Simulation summary

## rhodium telluride (RhTe2) in Pnnm, (100)-oriented surface, 13.5 Å slab
PET-OMAD-S (machine-learned potential) results
surface energy σ: 0.97 J/m2

## K2HgO2 in I4/mmm, (100) surface, 7.8 Å film
LDA results
electron affinity: 1.73 eV

## Na4BrCl3 in Pm-3m
PBE results
⟨ε∞⟩: 2.569
isotropically averaged refractive index n(λ → ∞): 1.603
extraordinary minus ordinary refractive index: 0.000

## ordered Ga0.5Al1.5O3 in R-3
PET-MAD-S 1.6 (machine-learned potential) results
mean atomic volume: 9.3 Å³ per atom